{"formula": "Ga₄Ru₄Sr₃(110) surface", "sg": "I4̄3m", "case": "terminated by Ga over 2 Sr", "xc": "DFT-r2SCAN", "work function φ [eV]": 3.3}
{"formula": "FeAl0.233Si0.767", "sg": "Pm-3m", "case": "random alloy", "xc": "DFT-r2SCAN", "E_form [eV per atom]": -0.3}
{"formula": "baddeleyite (ZrO₂)", "case": "C on the O site adjacent to Hf on the Zr site", "xc": "DFT-HSE06", "net magnetic moment of the defect with charge +4 [Bohr magnetons]": 0, "net magnetic moment of the defect with charge +3 [Bohr magnetons]": 1, "net magnetic moment of the defect with charge +1 [Bohr magnetons]": 1, "net magnetic moment of the defect with charge -2 [Bohr magnetons]": 0}
{"formula": "CrLaGe₃(101̄1) surface", "sg": "P6₃/mmc", "case": "terminated by Ge over La", "xc": "DFT-r2SCAN", "work function φ [eV]": 3.5}
{"formula": "In₂ZnTeSe₃", "sg": "P1", "case": "antisite Te on the Se sublattice, Wyckoff position 1a at (0.65, 0.62, 0.75), chemical potentials most favourable to the defect", "xc": "r2SCAN+rVV10 with HSE06 band edges", "defect formation energy with EF halfway between the VBM and CBM [eV]": 0.05}
{"formula": "SnCuLa₃Se₇", "sg": "P6₃", "case": "Co on the Sn site", "xc": "r2SCAN+rVV10 with HSE06 band edges", "number of unpaired electrons per defect of charge +1": 0.00, "number of unpaired electrons per defect of charge -1": 4, "number of unpaired electrons per defect of charge -2": 3}
{"formula": "LaNiRhSbP", "sg": "P4/nmm", "case": "(001) surface, ending in half a plane of Sb over 2 Ni", "xc": "DFT-r2SCAN", "work function φ [eV]": 4.5}
{"formula": "MoS2", "sg": "P63/mmc", "case": "In migration by the interstitial mechanism, bulk 2H, charge +1", "xc": "DFT-r2SCAN", "remark": "r2SCAN's barrier changed by -0.25 eV from the smaller supercell to the larger, so it may not be converged in the cell's size", "barrier to migration along the (0 0 1) plane [eV]": 1.43}
{"formula": "GaCuTeS", "sg": "Cc", "case": "Si on the Ga site", "xc": "DFT-HSE06", "remark": "further charges may be stable", "(+/-) CTL above the VBM [eV]": 1.47, "(+/-) CTL below the CBM [eV]": 0.15}
{"formula": "Fe₃VHf₂(101̄1) surface", "sg": "R3̄m", "case": "terminated by half a layer of Fe over Hf", "xc": "DFT-r2SCAN", "directionally averaged tensile surface stress [N/m]": 2.3}
{"formula": "CdZnSe2", "sg": "R3m", "case": "Se vacancy, site 3a at 0 0 0.62", "xc": "r2SCAN+rVV10 with HSE06 band edges", "(2+/0) CTL above the VBM [eV]": 0.44, "(2+/0) CTL below the CBM [eV]": 1.29}
{"formula": "AlN", "sg": "F4̄3m", "case": "native Al interstitial", "xc": "r2SCAN with HSE06 band edges", "remark": "further charges may be stable", "0–0 transition energy for hole capture starting from charge state +2 [eV]": 3.66, "Franck–Condon shift for hole capture at charge +2 [eV]": 0.32, "mean energy of the phonons coupled to hole capture by a centre of charge +2 [meV]": 77, "lower bound on the Huang–Rhys factor S for hole capture in charge state +2": 4.2, "classical hole capture barrier from the configuration coordinate diagram (initial charge +2) [eV]": 8.69, "Eem (radiative h⁺ capture, initial charge +2) [eV]": 3.34}
{"formula": "tetragonal double perovskite WCdSr₂O₆(112) surface", "case": "terminated by 2 O over O", "xc": "DFT-r2SCAN", "occupied surface-state level above the bulk VBM [eV]": 0.27, "onset of empty surface states below the bulk CB edge [eV]": 0.67, "directionally averaged tensile surface stress [N/m]": 0.3}
{"formula": "Zn2TeSe", "sg": "P3m1", "case": "Nd on Zn's site, site 1a at 0 0 0", "xc": "r2SCAN+rVV10 with HSE06 band edges", "remark": "4f levels left out", "(+/0) CTL above the VBM [eV]": 1.48, "(+/0) CTL below the CBM [eV]": 0.02}
{"formula": "rutile-type IrO₂", "case": "gallium dissolved at low concentration", "xc": "DFT-r2SCAN", "remark": "it replaces Ir; with a chemical potential of -0.65 eV for the replaced atom", "solution enthalpy referenced to the pure solute element [eV]": -3.29}
{"formula": "BeSiAsP(110) surface", "sg": "Cc", "case": "terminated by half a layer of As over Be, from the bulk band edges", "xc": "DFT-HSE06", "ionization potential (IP) [eV]": 5.3}
{"formula": "Sr2SmSbO6", "sg": "P21/c", "case": "La on Sr's site, in the growth that favours it most", "xc": "r2SCAN with HSE06 band edges", "formation energy in the +1 charge state with the Fermi level at the valence band maximum [eV]": -2.99, "formation energy in the -1 charge state with the Fermi level at the valence band maximum [eV]": 6.58}
{"formula": "AlAuSe₂(101) surface", "sg": "P4₂/m", "case": "terminated by Se over AlSe", "xc": "r2SCAN+rVV10", "occupied surface-state level above the bulk VBM [eV]": 0.21, "onset of empty surface states below the bulk CB edge [eV]": 0.23, "directionally averaged tensile surface stress [N/m]": 0.3}
{"formula": "Ni₃Nd₄O₈(101) surface", "sg": "I4/mmm", "case": "terminated by NiO over NiO and O, from the bulk band edges", "xc": "r2SCAN+U", "remark": "4f levels left out", "ionization potential (IP) [eV]": 4.6}
{"formula": "Pt₂Ca₂Ge(001) surface", "sg": "C2/c", "case": "terminated by half a layer of Ge over Ca", "xc": "DFT-r2SCAN", "surface formation energy [J m⁻²]": 1.1}
{"formula": "Ca₃AsCl₃", "sg": "Pm3̄m", "case": "Ca vacancy", "xc": "r2SCAN+rVV10 with HSE06 band edges", "remark": "further charges may be stable", "(-/2-) CTL above the VBM [eV]": 1.51, "(-/2-) CTL below the CBM [eV]": 1.22}
{"formula": "KH₃Se₂O₈", "sg": "P2₁/c", "case": "Ba on the K site, host decomposition products as atomic reservoirs", "xc": "r2SCAN with HSE06 band edges", "remark": "further charges may be stable", "formation energy in the +1 charge state with the Fermi level at the valence band maximum [eV]": -2.01}
{"formula": "Cu₂AgPS₄", "sg": "Pmn2₁", "case": "Nd on the Ag site", "xc": "r2SCAN with HSE06 band edges", "remark": "further charges may be stable", "ZPL position for electron capture by a center of charge +2 [eV]": 1.25, "lattice relaxation energy for electron capture by the +2 charge state [eV]": 0.36, "average phonon energy for electron capture in charge state +2 [meV]": 17, "HR factor S, lower limit (e⁻ capture, charge state +2)": 21.2, "classical barrier for electron capture by multiphonon emission at a center of charge +2 [eV]": 0.55, "emission peak energy for radiative electron capture in charge state +2 [eV]": 0.89}
{"formula": "Tm6FeSb2", "sg": "P-62m", "case": "(0001) surface, ending in Tm3Sb2 over Tm3Fe and, on the other side, ending in Tm3Fe over Tm3Sb2", "xc": "r2SCAN+rVV10", "mean surface excess energy per unit area [J m⁻²]": 1.40, "mean tensile surface stress averaged over in-plane directions [N/m]": 1.2}